DFT results

InAs (indium arsenide), (110) facet, film 8.8 angstroms in thickness | DFT (LDA) (remark: doubtful: it includes the strain energy of another functional's geometry) | surface energy per unit area 0.62 J m⁻² [expt.: surface energy = 0.43 J/m² (single crystal, (110) face, indentation)]
CoPd2Ni3 intermetallic (Amm2, #38), (010) facet, film 5.6 angstroms in thickness | MACE-MPA-0 (machine-learned potential) | surface energy per unit area 1.86 J m⁻²
TaNbO5 (tantalum niobium oxide) (Pmn21, #31), (100) facet, film 7.6 angstroms in thickness | MACE-MPA-0 (machine-learned potential) | surface energy per unit area 0.59 J m⁻²
In2Ga2PAs3 (11-20) (R3m, #160), film 4.1 angstroms in thickness | DFT (LDA) | surface energy per unit area 0.56 J m⁻²
Hf2ZrC3 (hafnium zirconium carbide) (Immm, #71), (001) facet, film 14.7 angstroms in thickness | DFT (PBEsol) | surface energy per unit area 3.88 J m⁻²
Sc3AlN4 (scandium aluminum nitride) (R-3m, #166), (11-20) facet, film 4.7 angstroms in thickness | DFT (PBE) | surface energy per unit area 2.86 J m⁻²
Au2Ag intermetallic (Immm, #71), (010) facet, film 4.1 angstroms in thickness | DFT (PBEsol) | surface energy per unit area 1.18 J m⁻²
LuTaO4 (lutetium tantalum oxide) (P2/c, #13), (001) facet, film 5.2 angstroms in thickness | PET-OMat-S (machine-learned potential) | surface energy per unit area 1.18 J m⁻²
elpasolite Rb2KCrF6 (110), film 9.5 angstroms in thickness | PW91 (remark: doubtful: it includes the strain energy of another functional's geometry) | surface energy per unit area 0.43 J m⁻²
FePdSi2 (P21), (100) surface, 13.9 Å film | PET-OMat-S (machine-learned potential) | surface energy per unit area 1.07 J m⁻²
CoAl2 (P-3m1), (11-20) surface, 6.9 Å film | DFT (LDA) (remark: doubtful: it includes the strain energy of another functional's geometry) | surface energy per unit area 1.85 J m⁻²
HfMoO5 (hafnium molybdenum oxide) (Cm, #8), (010) facet, film 5.7 angstroms in thickness | PET-MAD-S 1.6 (machine-learned potential) | surface energy per unit area 0.40 J m⁻²
ZrTiSi4 (F222), (110) surface, 4.2 Å film | DFT (PBEsol) | surface energy per unit area 2.02 J m⁻²
NbCoPb (F-43m), (110) surface, 6.3 Å film | DFT (LDA) (remark: doubtful: it includes the strain energy of another functional's geometry) | surface energy per unit area 2.18 J m⁻²
SiGeO4 (010) (Cmmm, #65), film 9.3 angstroms in thickness | PET-OMAD-S (machine-learned potential) | surface energy per unit area 1.19 J m⁻²
Ir2Pd intermetallic (I4/mmm, #139), (100) facet, film 6.9 angstroms in thickness | DFT (PBE) | surface energy per unit area 2.46 J m⁻²
AgAl intermetallic (R-3m, #166), (11-20) facet, film 4.4 angstroms in thickness | DFT (PBE) (remark: doubtful: it includes the strain energy of another functional's geometry) | surface energy per unit area 0.92 J m⁻²
SrZrO3 (Pnma), (100) surface, 8.7 Å film | PET-MAD-S 1.6 (machine-learned potential) | surface energy per unit area 1.38 J m⁻²
VWCo2Si2 (Pmc21), (010) surface, 6.8 Å film | PET-OMat-S (machine-learned potential) | surface energy per unit area 2.76 J m⁻²
TaW (Cmme), (010) surface, 6.9 Å film | DFT (r2SCAN) | surface energy per unit area 3.07 J m⁻²
IrCoSi2 (P21), (001) surface, 9.2 Å film | DFT (r2SCAN) | surface energy per unit area 1.61 J m⁻²
cubic AlP (110), film 9.6 angstroms in thickness | TPSS (remark: doubtful: it includes the strain energy of another functional's geometry) | surface energy per unit area 0.93 J m⁻²
Fe2Ni intermetallic (Immm, #71), (010) facet, film 6.8 angstroms in thickness | DFT (PBEsol) | surface energy per unit area 2.72 J m⁻²
MgO (magnesium oxide), (001) facet, film 4.3 angstroms in thickness | vdW-DF | surface energy per unit area 1.07 J m⁻² [expt.: surface energy = 1.2 J/m² ((001) face, extrapolated to 0 K)]